{"compound": "hydroxylated α-Al2O3(0001) surface with 15.3 bridging OH groups per nm²", "system": "ordered monolayer of the aminosilane C16H21NSi (O-H* + R-SiMe2(NMe2) → O-SiMe2R* + HNMe2, R = biphenyl-4-yl), 2-molecule cell, 2.04 molecules/nm²", "method": "rev-vdW-DF2", "remark": "this kind of calculation missed its lab check", "film thickness from the topmost atom of the uncoated substrate to the topmost atom of the monolayer, ignoring hydrogen [angstrom]": 7.0}
{"compound": "bare (110)-oriented tungsten surface", "system": "ordered monolayer of the phosphonic acid C6H6F9O3P (R-PO(OH)2 → RPO3H* + ½ H2, R = 1H,1H,2H,2H-perfluorohexyl), 1-molecule cell, 2.36 molecules/nm²", "method": "rev-vdW-DF2", "remark": "this kind of calculation missed its lab check", "film thickness from the topmost atom of the uncoated substrate to the topmost atom of the monolayer, ignoring hydrogen [angstrom]": 8.7}
{"compound": "bare (111)-oriented copper surface", "system": "ordered monolayer of the phosphonic acid C4H11O3P (R-PO(OH)2 → RPO3* + H2, R = butyl), 1-molecule cell, 3.64 molecules/nm²", "method": "rev-vdW-DF2", "remark": "this kind of calculation missed its lab check", "film thickness from the topmost atom of the uncoated substrate to the topmost atom of the monolayer, ignoring hydrogen [angstrom]": 5.9}
{"compound": "HfO2(001) (monoclinic, clean surface)", "system": "ordered monolayer of the amine C4H11N (R-NH2 → RNH2*, R = butyl), 1-molecule cell, 3.79 molecules/nm²", "method": "rev-vdW-DF2", "remark": "this kind of calculation missed its lab check", "film thickness from the topmost atom of the uncoated substrate to the topmost atom of the monolayer, ignoring hydrogen [angstrom]": 4.0}